Simulation summary

| Compound | Space group | Case | Method | Remark | Result |
|---|---|---|---|---|---|
| ZrInZn2 | P4/mmm, #123 | - | PET-OMAD-S (machine-learned potential) | - | shear modulus (Hill average) 54.33 GPa; Young's modulus (Hill average) 137.2 GPa; elastic constant C11 145.8 GPa; elastic constant C12 73.10 GPa; elastic constant C13 69.88 GPa; elastic constant C33 148.6 GPa |
| CaSbO2Cl | P21/m, #11 | - | DFT (PBEsol) | - | static permittivity 13.1 |
| CaPdBi2O6 | R3, #146 | in the unit cell of SrPdBi2O6 | DSH | - | theoretical smallest direct gap 3.138 eV |
| PbCdSn2Se4 | P2/m, #10 | (001) plane strained biaxially by +1.6% | DFT (r2SCAN) | - | volume 27.2 Å³ per atom |
| Sc4Ga3N7 | R3m, #160 | - | DFT (r2SCAN) | - | volume 10.5 Å³ per atom |
| IrRu | Pmma, #51 | - | DFT (r2SCAN) | - | density 17.50 g/cm³; mean distance to the nearest neighbour 2.672 Å; mean distance from Ru to its 12 nearest neighbours 2.699 Å; mean distance from Ir to its 12 nearest neighbours 2.701 Å |
| Sc2HfN | Immm, #71 | (001) biaxial strain, ε∥ = +2.4%, ε⊥ = 0 | r²SCAN+SOC | - | density of states within about 0.2 eV of the Fermi level 0.720 states/eV per atom; mean Fermi velocity 2.714 10⁵ m/s |
| Mg2HgZnS4 | R3m | - | OFR2 | - | energy of formation -1.01 eV per atom |
| TiRhPtAu | Pmmm, #47 | in the unit cell of ZrRhPtAu | r²SCAN+SOC | - | mean Fermi velocity 2.427 10⁵ m/s |
| MgCd6Se5Te2 | R3m | - | GW (G0W0@r²SCAN) | - | theoretical band gap 1.06 eV |
| BaHgAsH | P4/nmm, #129 | - | mBEEF | doubtful: it relaxed to a cell whose proportions differ from the given one's by over 8% | energy of formation -0.58 eV per atom |
| Sn5Ge4Si | I-4, #82 | - | DFT (LDA) | - | bulk modulus 58 GPa |
| YSc2In2N5 | R-3m, #166 | (0001) plane strained biaxially by -0.75% | hybrid DFT (HSE06) | - | theoretical band gap 2.36 eV |
| SnGe5S2Te4 | Cm, #8 | uniaxial strain ∥ [100]: +2% | PET-MAD-S 1.6 (machine-learned potential) | - | energy relative to the unstrained cell 1.468 meV/atom; uniaxial stress, positive in tension 0.679 GPa |
| LaPbSbO6 | P312, #149 | (11-20) plane strained biaxially by -1% | DFT (r2SCAN) | - | volume 14.8 Å³ per atom |
| KSnP | R3m, #160 | - | DFT (PBEsol) | doubtful | static permittivity 12.1 |
| ZrPb3O8 | C222, #21 | - | revTPSS | - | mean electron mass 0.26 electron masses |
| Sc4Te3SeS3 | C2, #5 | - | PET-OMAD-S+D3(BJ) (machine-learned potential) | - | volume 22.2 Å³ per atom |
| Ru5Cu | P-62m, #189 | - | r²SCAN+SOC | - | theoretical band gap 0.00 eV |
| W2Ru2CuAl3 | P4mm, #99 | - | PET-MAD-S 1.6 (machine-learned potential) | - | energy of formation -0.01 eV per atom |
| Au4Si | I-42m | -4.5% uniaxial strain along [110], other dimensions held | hybrid DFT (HSE06) | - | lowest optical phonon at the zone centre (negative if imaginary) 33.72 cm⁻¹ |
| YInSc2Al2N6 | Cm, #8 | +4.5% [001]/[010] shear strain | DFT (PBEsol) | - | theoretical smallest direct gap 1.493 eV |
| Hg2GeTe4 | I-4, #82 | - | SevenNet-l3i5 (machine-learned potential) | - | volume 34.4 Å³ per atom |
| Pb2Sn2Se2TeS | Cm, #8 | uniaxial strain ∥ [010]: +0.8% | DFT (PBEsol) | doubtful: this method may have relaxed the cell to another structure than the given one | lowest optical phonon at the zone centre (negative if imaginary) 24.68 cm⁻¹ |